When AlPPd$_{2}$Ti$_{2}$ (R3m) is calculated with PBEsol (remark: doubtful: it includes the strain energy of another functional's geometry), the enthalpy of formation is -0.62 eV per atom.
We ran PBE+U on AsGdKP (P2$_{1}$2$_{1}$2$_{1}$) and found that its enthalpy of formation is -0.77 eV per atom.
When O$_{6}$PbSr$_{2}$Ti (Fm$\bar{3}$m) is calculated with SevenNet-0 (machine-learned potential), the enthalpy of formation is -2.40 eV per atom.
When AgKO (F$\bar{4}$3m) is calculated with WC, the enthalpy of formation is -0.44 eV per atom.